Within r²SCAN, GaIn2SbTe6 (Pm) is found to have a calculated energy gap of 0.00 eV.